The initial uptake of HfCl4 after the inhibitor butylphosphonic acid (100 Pa; a full layer wherever it stays) on clean Cu(111) vs. amorphous Al2O3 with 7.2 OH/nm² (partial pressure of the precursor: 10 Pa) was studied in transition-state theory on r2SCAN+rVV10 (no better than guessing on published processes) (remark: this method missed its lab check on sticking probabilities; first steps on ideal surfaces, not a film's selectivity; one patch of a glass that a learned potential made; the limits are for a further step that takes 1 s or no time; the slab has a lower form; this approach missed its lab check on selectivity; uptake on Cu(111) is rough), where its lower limit of log10 of the uptake rate on Cu(111) over that on Al2O3 (150 °C) equals -5.7 and its upper limit of log10 of the uptake rate on Cu(111) over that on Al2O3 (150 °C) equals 68.7.